clean (1̄11)-oriented monoclinic HfO₂ surface, surface Hf atom (bonded to 6 O, and to Cl of the adsorbate; 1.4 Å below the adsorbate-free surface's top heavy atom; one of 4 alike) beside intact adsorbed ZrCl4, coverage 0.76 × 10¹⁴ cm⁻²; r2SCAN+rVV10 (remark: partly dissociated, with a bond stretched by over 18%); shortest Hf–O bond 2.08 Å; d_max(Hf–O) 2.17 Å; Hf–Cl(ads) bond length 2.73 Å